1. gas-phase ion-pair formation e⁻ + BMe2(NH2) → BMe2⁺ + NH2⁻ + e⁻: B2GP-PLYP-D3(BJ)//ωB97X-D3(BJ) (remark: not checked against measurements) thermochemical threshold energy at 0 K 11.10 eV
2. the gas-phase ion-pair formation e⁻ + Si(nBu)Cl2 → Si(nBu)Cl⁺ + Cl⁻ + e⁻: B2GP-PLYP-D3(BJ)//ωB97X-D3(BJ) (remark: not checked against measurements) thermochemical threshold energy at 0 K 7.73 eV
3. process ZnCl(OSiH₃)(g) + e⁻ → Zn(OSiH₃)(g) + Cl⁺(g) + 2e⁻: ωB97M-V//ωB97X-D3(BJ) (remark: not checked against measurements) thermochemical threshold energy at 0 K 17.46 eV
4. H atom elimination from MoH₂F₃ upon gas-phase electron capture to leave the MoHF₃⁻ anion: B2GP-PLYP-D3(BJ)//ωB97X-D3(BJ) (remark: not checked against measurements) thermochemical threshold energy at 0 K 0.23 eV
5. the gas-phase dissociative electron attachment e⁻ + CoCl(tmeda) → Co(tmeda)⁻ (as loosely held pieces) + Cl, tmeda: tetramethylethylenediamine: r2SCAN-D4//ωB97X-D3(BJ) (remark: not checked against measurements) thermochemical threshold energy at 0 K 5.09 eV
6. gas-phase dissociative electron attachment e⁻ + Zr(MeCp)(OMe) → Zr(OMe) + MeCp⁻: r2SCAN-D4//ωB97X-D3(BJ) (remark: not checked against measurements) thermochemical threshold energy at 0 K 2.97 eV
7. gas-phase dissociative electron attachment e⁻ + ZrCl3(NMe2) → ZrCl3⁻ + NMe2: ωB97M-V//ωB97X-D3(BJ) (remark: not checked against measurements; a ground state's spin is unsure) thermochemical threshold energy at 0 K 2.40 eV
8. gas-phase dissociative ionization e⁻ + WCl5(SMe2) → WCl5⁺ + Me2S + 2 e⁻: PBE0-D3(BJ)//ωB97X-D3(BJ) (remark: not checked against measurements) thermochemical threshold energy at 0 K 9.58 eV
9. gas-phase dissociative ionization e⁻ + MoCp(CO)(NO) → Mo(CO)(NO)⁺ + Cp + 2 e⁻: r2SCAN-D4//ωB97X-D3(BJ) (remark: not checked against measurements; the double hybrid and the other functionals disagree) thermochemical threshold energy at 0 K 11.62 eV
10. the gas-phase dissociative electron attachment e⁻ + HfF4(NH3) → HfF3(NH3)⁻ + F: r2SCAN-D4//ωB97X-D3(BJ) (remark: not checked against measurements) thermochemical threshold energy at 0 K 6.45 eV
11. gas-phase DEA pathway of Ru(CO)(N₂) with Ru(CO)⁻ as the ionic fragment and N₂ as the neutral fragment: r2SCAN-D4//ωB97X-D3(BJ) (remark: not checked against measurements) thermochemical threshold energy at 0 K -0.11 eV
12. ZrF₂Cl⁺ + Cl + 2e⁻ channel in electron ionization of gaseous ZrF₂Cl₂: r2SCAN-D4//ωB97X-D3(BJ) (remark: not checked against measurements) thermochemical threshold energy at 0 K 12.90 eV